KNaHgTe$_2$ (I$\bar{4}$m2); r²SCAN+rVV10; shortest Hg–Te distance 2.96 Å; shortest Na–Te distance 2.96 Å; shortest K–Te distance 3.82 Å
Na$_2$LiNpBr$_6$ (R3); r²SCAN+U; shortest Li–Br distance 2.73 Å; shortest Np–Br distance 2.89 Å; shortest Na–Br distance 2.90 Å
Y4Rh (I4/m); r²SCAN; shortest Y–Rh distance 2.96 Å
Au$_3$Zn$_5$ (C2/m); r²SCAN; Zn–Zn nearest-neighbor distance 2.55 Å; Au–Au nearest-neighbor distance 2.58 Å; shortest Au–Zn distance 2.62 Å
C44H24N4 (P-1); r²SCAN+rVV10; shortest C–H distance 1.08 Å; shortest C–N distance 1.16 Å; C–C nearest-neighbor distance 1.36 Å
LaMnInTe3 (Pnma); r²SCAN+rVV10; shortest Mn–Te distance 2.67 Å; shortest La–Te distance 3.23 Å; shortest In–Te distance 3.28 Å
NaW$_2$O$_2$F$_9$ (P2/c); r²SCAN+rVV10; shortest W–O distance 1.68 Å; shortest W–F distance 1.85 Å; shortest Na–F distance 2.25 Å
BaMgGe (P4/nmm); r²SCAN; shortest Mg–Ge distance 2.84 Å; shortest Ba–Ge distance 3.47 Å
NpI$_3$Cl (Cmcm); r²SCAN+rVV10; shortest Np–Cl distance 2.49 Å; shortest Np–I distance 2.90 Å
DyAg₅F₈ (No. 82); r²SCAN; shortest Dy–F distance 2.24 Å; shortest Ag–F distance 2.37 Å
Mg$_2$Rh$_4$GaGe (P4/mmm); r²SCAN; shortest Mg–Rh distance 2.61 Å; shortest Rh–Ge distance 2.61 Å; shortest Rh–Ga distance 2.63 Å
C$_6$H$_{10}$N$_2$Na$_2$O$_{10}$S$_2$Zn (P2$_1$/c); r²SCAN+rVV10; shortest N–H distance 1.02 Å; shortest C–H distance 1.09 Å; shortest C–O distance 1.25 Å; shortest O–S distance 1.47 Å; shortest Zn–O distance 2.06 Å; shortest Na–O distance 2.28 Å
Cs8AuI4Cl3 (R-3m); r²SCAN+rVV10; shortest Cs–Cl distance 3.51 Å; shortest Cs–Au distance 3.56 Å; shortest Cs–I distance 3.76 Å
PuBe$_4$H$_{12}$ (Im$\bar{3}$); r²SCAN; shortest Be–H distance 1.61 Å; shortest Pu–H distance 2.13 Å
Hf$_4$InGeC$_2$ (P$\bar{6}$m2); r²SCAN; shortest Hf–C distance 2.26 Å; shortest Hf–Ge distance 2.86 Å; shortest Hf–In distance 3.13 Å
Ca$_3$YTi$_4$O$_{12}$ (Pm); r²SCAN+U; shortest Ti–O distance 1.95 Å; shortest Y–O distance 2.27 Å; shortest Ca–O distance 2.32 Å
LaMg$_2$Ir$_2$ (I4/mmm); r²SCAN; Ir–Ir nearest-neighbor distance 2.48 Å; shortest Mg–Ir distance 2.70 Å; shortest La–Ir distance 3.22 Å
LaPdIn$_4$ (Cmcm); r²SCAN; shortest Pd–In distance 2.65 Å; In–In nearest-neighbor distance 2.95 Å; shortest La–In distance 3.23 Å
Ra2LuPoO6 (Fm-3m); r²SCAN; shortest Po–O distance 2.16 Å; shortest Lu–O distance 2.19 Å; shortest Ra–O distance 3.07 Å
YZr$_4$N$_6$ (Cmcm); r²SCAN; shortest Zr–N distance 2.05 Å; shortest Y–N distance 2.32 Å
C7H8KNO3 (P21/c); r²SCAN+rVV10; shortest K–O distance 2.67 Å
Sc2ZrZnN (P4/mmm); r²SCAN; shortest Sc–N distance 2.18 Å; shortest Zr–N distance 2.23 Å; shortest Zr–Zn distance 3.09 Å
Sc3Cu8In (P3m1); r²SCAN; Cu–Cu nearest-neighbor distance 2.46 Å; shortest Sc–Cu distance 2.86 Å; shortest Cu–In distance 2.88 Å
CoRh$_5$Ir$_2$ (I4/mmm); r²SCAN; shortest Co–Rh distance 2.66 Å; Rh–Rh nearest-neighbor distance 2.66 Å; shortest Rh–Ir distance 2.68 Å